DFT results

low-density amorphous InGaZnO₄ (4.75 g/cm³), In atom (bonded to 5 O at 2.05 to 2.42 Å), defect-free quenched configuration #7
functional: r2SCAN
remark: such values missed their lab check, which had only other elements; a learned potential made the glass
quadrupole coupling C_Q of ¹¹⁵In: 427 MHz
field-gradient asymmetry η: 0.39